Calculated properties

[MACE-MPA-0 (machine-learned potential)] Bi2Pb2O7 (#227): volume = 16.3 Å³ per atom
[Stillinger-Weber (force field)] Cd4ZnS3Se2 (R3m), +1.6% biaxial strain in the (0001) plane: volume = 25.4 Å³ per atom